Calculated properties

BaMg₂Si₂O₇ [C2/c], uniaxial strain ε = -2% along [100] | r2SCAN+D3(BJ)-ATM+SOC | elastic strain energy: 1.354 meV atom⁻¹ | stress along the uniaxial loading direction (positive for tension): -1.708 GPa
In₃N₂Sb [P31m], uniaxial strain ε = +1% along [0001] | PET-OMAD-S (machine-learned potential) | elastic strain energy: 0.935 meV atom⁻¹ | stress along the uniaxial loading direction (positive for tension): 1.416 GPa
MgAl₁₀O₁₆ [R3m], uniaxial strain ε = -1.6% along [11̄00] | GGA-PBEsol | elastic strain energy: 2.439 meV atom⁻¹ | stress along the uniaxial loading direction (positive for tension): -4.940 GPa
Ti₃Nb₂C₄ [C2/m], -2.4% biaxial strain parallel to (010) | PET-OMat-S (machine-learned potential) | elastic strain energy: 20.65 meV atom⁻¹ | direction-averaged in-plane stress σ_ip (positive for tension): -12.10 GPa